## RhCu (No. 65), at 3 GPa
WC results
DOS near E_F (about ±0.2 eV): 1.241 states/eV per atom
average Fermi velocity: 3.518 10⁵ m/s

## Co2NiAl6 (No. 164)
DFT-PBE results
DOS near E_F (about ±0.2 eV): 0.592 states/eV per atom

## PdNiTe4 (P2/m), +3% biaxial strain in the (001) plane
vdW-DF-C09 results
DOS near E_F (about ±0.2 eV): 0.527 states/eV per atom
elastic strain energy: 13.91 meV per atom
average in-plane stress (tensile positive): 2.852 GPa

## rocksalt titanium(III) nitride
DFT-PBE results
DOS near E_F (about ±0.2 eV): 0.424 states/eV per atom
average Fermi velocity: 7.041 10⁵ m/s

## CaF2-type nickel disilicide, +1.2% axial strain in the [001] direction
LAK results
DOS near E_F (about ±0.2 eV): 0.271 states/eV per atom
average Fermi velocity: 6.643 10⁵ m/s
elastic strain energy: 0.521 meV per atom
uniaxial tensile stress (negative in compression): 0.994 GPa

## MoAg6 (No. 225), -1.5% axial strain in the [111] direction
DFT-PBE results
DOS near E_F (about ±0.2 eV): 0.468 states/eV per atom
spin polarization near the Fermi level: -3.64 %
largest atomic spin magnetic moment: 2.984 μ_B

## BaGa2H2 (No. 164), +3% axial strain in the [0001] direction
rev-vdW-DF2 results
DOS near E_F (about ±0.2 eV): 0.067 states/eV per atom
elastic strain energy: 2.427 meV per atom
uniaxial tensile stress (negative in compression): 1.559 GPa

## TaSi3Ge4 (P-43m)
DFT-PBEsol results
DOS near E_F (about ±0.2 eV): 0.452 states/eV per atom
shear modulus (VRH average): 22.76 GPa
modulus of elasticity (Hill average): 62.22 GPa
elastic stiffness c11: 101.0 GPa
elastic stiffness c12: 66.17 GPa
elastic stiffness c44: 27.22 GPa